4H-SiC [P63mc], Si on C's site next to a vacancy of C, 4H polytype, charge -1, spin 1/2, on the quasi-cubic site of C and the quasi-cubic site of C, about C1 symmetry, nucleus: C with 4 Si at 1.86 to 1.92 Å, 4.77 Å from the atom with the most spin / DD-PBE0 on HSE06 geometries / isotropic ¹³C hyperfine coupling a: 11.2 MHz / axial ¹³C hyperfine coupling b (A∥ = a + 2b): 3.06 MHz / net spin on the atom (in its Voronoi cell): 0.026 electrons